Calculated properties

compound	symmetry	functional	result
LiCaLaN₂	P3m1	r²SCAN+rVV10	hydrostatic piezoelectric coefficient dh 5.1 pC/N; algebraically smallest principal piezoelectric strain constant under a polar-axis field -10.0 pC/N; largest shear component of the piezoelectric tensor dij 150.3 pC/N; maximum thickness-shear mode (TSM) coupling k² 53.8 %
Sm₃NbO₇	Amm2	r2SCAN meta-GGA	hydrostatic piezoelectric coefficient dh 10.3 pC/N; algebraically smallest principal piezoelectric strain constant under a polar-axis field -6.6 pC/N; largest shear component of the piezoelectric tensor dij 19.5 pC/N; maximum thickness-shear mode (TSM) coupling k² 9.4 %
rhombohedral sodium niobate	R3c	r2SCAN meta-GGA	hydrostatic piezoelectric coefficient dh 13.9 pC/N; algebraically smallest principal piezoelectric strain constant under a polar-axis field -0.9 pC/N; largest shear component of the piezoelectric tensor dij 174.2 pC/N; maximum thickness-shear mode (TSM) coupling k² 65.3 %
CaNbO₃(OH)	Pca2₁	r2SCAN meta-GGA	hydrostatic piezoelectric coefficient dh 6.4 pC/N; algebraically smallest principal piezoelectric strain constant under a polar-axis field -5.8 pC/N; largest shear component of the piezoelectric tensor dij 19.1 pC/N; maximum thickness-shear mode (TSM) coupling k² 7.7 %
NaSnBr3	P63	r²SCAN+rVV10	hydrostatic piezoelectric coefficient dh 134.3 pC/N; algebraically smallest principal piezoelectric strain constant under a polar-axis field 27.5 pC/N; largest shear component of the piezoelectric tensor dij 36.6 pC/N; maximum thickness-shear mode (TSM) coupling k² 7.0 %
Li₃H₂F	Cmc2₁	r2SCAN meta-GGA	hydrostatic piezoelectric coefficient dh 25.1 pC/N; algebraically smallest principal piezoelectric strain constant under a polar-axis field -40.3 pC/N; largest shear component of the piezoelectric tensor dij 110.2 pC/N; maximum thickness-shear mode (TSM) coupling k² 53.8 %
Nd₃AgSiSe₇	P6₃	r²SCAN+rVV10	hydrostatic piezoelectric coefficient dh 1.3 pC/N; algebraically smallest principal piezoelectric strain constant under a polar-axis field -5.8 pC/N; largest shear component of the piezoelectric tensor dij 14.3 pC/N; maximum thickness-shear mode (TSM) coupling k² 3.8 %
MgS	F-43m	r2SCAN meta-GGA	hydrostatic piezoelectric coefficient dh 0.0 pC/N; largest shear component of the piezoelectric tensor dij 9.4 pC/N; maximum thickness-shear mode (TSM) coupling k² 4.9 %
LiMgPS₄	I4̄	r2SCAN meta-GGA	hydrostatic piezoelectric coefficient dh 0.0 pC/N; largest shear component of the piezoelectric tensor dij 28.8 pC/N; maximum thickness-shear mode (TSM) coupling k² 4.8 %
Sr2AlHO3	I4mm	r2SCAN meta-GGA	hydrostatic piezoelectric coefficient dh 7.6 pC/N; algebraically smallest principal piezoelectric strain constant under a polar-axis field -2.9 pC/N; largest shear component of the piezoelectric tensor dij 12.0 pC/N; maximum thickness-shear mode (TSM) coupling k² 8.2 %
LaBiNb₂O₈	C2	r2SCAN meta-GGA	hydrostatic piezoelectric coefficient dh 4.4 pC/N; algebraically smallest principal piezoelectric strain constant under a polar-axis field -36.4 pC/N; largest shear component of the piezoelectric tensor dij 77.8 pC/N; maximum thickness-shear mode (TSM) coupling k² 28.0 %
YMg3Al5Si3N12	P1	r2SCAN meta-GGA	hydrostatic piezoelectric coefficient dh 1.3 pC/N; largest shear component of the piezoelectric tensor dij 9.3 pC/N; maximum thickness-shear mode (TSM) coupling k² 9.6 %
barium zincate	P3₁21	r2SCAN meta-GGA	hydrostatic piezoelectric coefficient dh 0.0 pC/N; largest shear component of the piezoelectric tensor dij 22.9 pC/N; maximum thickness-shear mode (TSM) coupling k² 12.6 %
BaNdGaO₄	P2₁2₁2₁	r2SCAN meta-GGA	hydrostatic piezoelectric coefficient dh 0.0 pC/N; largest shear component of the piezoelectric tensor dij 3.1 pC/N; maximum thickness-shear mode (TSM) coupling k² 0.0 %
gallium(III) oxide	Cc	r2SCAN meta-GGA	hydrostatic piezoelectric coefficient dh 2.9 pC/N; largest shear component of the piezoelectric tensor dij 14.7 pC/N; maximum thickness-shear mode (TSM) coupling k² 5.9 %
K₂NbO₃(OH)	Cc	r2SCAN meta-GGA	hydrostatic piezoelectric coefficient dh 31.0 pC/N; largest shear component of the piezoelectric tensor dij 68.6 pC/N; maximum thickness-shear mode (TSM) coupling k² 22.7 %
Li2Ge2O5	Ccc2	r2SCAN meta-GGA	hydrostatic piezoelectric coefficient dh 1.0 pC/N; algebraically smallest principal piezoelectric strain constant under a polar-axis field -6.0 pC/N; largest shear component of the piezoelectric tensor dij 11.2 pC/N; maximum thickness-shear mode (TSM) coupling k² 8.8 %
ferrielectric CIPS	-	r²SCAN+rVV10	hydrostatic piezoelectric coefficient dh 8.2 pC/N; largest shear component of the piezoelectric tensor dij 11.4 pC/N; maximum thickness-shear mode (TSM) coupling k² 3.6 %
KPbF3	R3c	r2SCAN meta-GGA	hydrostatic piezoelectric coefficient dh 4.3 pC/N; algebraically smallest principal piezoelectric strain constant under a polar-axis field -9.5 pC/N; largest shear component of the piezoelectric tensor dij 106.2 pC/N; maximum thickness-shear mode (TSM) coupling k² 42.3 %
LiSbO3	R3c	r2SCAN meta-GGA	hydrostatic piezoelectric coefficient dh 4.0 pC/N; algebraically smallest principal piezoelectric strain constant under a polar-axis field -0.5 pC/N; largest shear component of the piezoelectric tensor dij 2.5 pC/N; maximum thickness-shear mode (TSM) coupling k² 0.4 %
magnesium hydride	R3	r2SCAN meta-GGA	hydrostatic piezoelectric coefficient dh 1.2 pC/N; algebraically smallest principal piezoelectric strain constant under a polar-axis field 0.4 pC/N; largest shear component of the piezoelectric tensor dij 5.9 pC/N; maximum thickness-shear mode (TSM) coupling k² 1.2 %
potassium hexafluorogermanate	P6₃mc	r2SCAN meta-GGA	hydrostatic piezoelectric coefficient dh 4.1 pC/N; algebraically smallest principal piezoelectric strain constant under a polar-axis field 1.2 pC/N; largest shear component of the piezoelectric tensor dij 2.4 pC/N; maximum thickness-shear mode (TSM) coupling k² 0.2 %
Ba₃Nd₂Y₂O₉	R32	r2SCAN meta-GGA	hydrostatic piezoelectric coefficient dh 0.0 pC/N; largest shear component of the piezoelectric tensor dij 3.9 pC/N; maximum thickness-shear mode (TSM) coupling k² 0.1 %
rhombohedral BTO	-	r2SCAN meta-GGA	hydrostatic piezoelectric coefficient dh 23.6 pC/N; algebraically smallest principal piezoelectric strain constant under a polar-axis field 5.4 pC/N; largest shear component of the piezoelectric tensor dij 330.3 pC/N; maximum thickness-shear mode (TSM) coupling k² 78.5 %
CsIO₂F₂	Pca2₁	r²SCAN+rVV10	hydrostatic piezoelectric coefficient dh 8.1 pC/N; algebraically smallest principal piezoelectric strain constant under a polar-axis field -6.6 pC/N; largest shear component of the piezoelectric tensor dij 19.6 pC/N; maximum thickness-shear mode (TSM) coupling k² 6.7 %
rhombohedral potassium iodate	-	r2SCAN meta-GGA	hydrostatic piezoelectric coefficient dh 47.8 pC/N; algebraically smallest principal piezoelectric strain constant under a polar-axis field -7.8 pC/N; largest shear component of the piezoelectric tensor dij 59.7 pC/N; maximum thickness-shear mode (TSM) coupling k² 36.2 %
Li₈GeO₆	P6₃cm	r2SCAN meta-GGA	hydrostatic piezoelectric coefficient dh 1.5 pC/N; algebraically smallest principal piezoelectric strain constant under a polar-axis field 0.3 pC/N; largest shear component of the piezoelectric tensor dij 0.7 pC/N; maximum thickness-shear mode (TSM) coupling k² 0.0 %